Simulation summary

According to PBEsol, Hf2In2N (hafnium indium nitride) (R-3m) has a DOS within ~0.2 eV of E_F of 0.376 states/eV per atom, a G_H of 63.83 GPa, a Young's modulus (Voigt–Reuss–Hill average) of 162.7 GPa, a C11 of 224.2 GPa, a C12 of 52.26 GPa and a C13 of 75.37 GPa.

According to evGW0@PBEsol, In2GaAl3Sb6 (P31m) has a calculated E_g (direct) of 0.983 eV.

At the SevenNet-l3i5 (machine-learned potential) level, ordered Mg0.5Cd0.5S0.5Te0.5 (P3m1) shows a volume of 29.9 Å³/atom.

At the PET-MAD-S 1.6 (machine-learned potential) level, In4Al3P4Bi3 (R3m) shows a lowest ω_opt(Γ) (< 0 if imaginary) of 21.09 1/cm.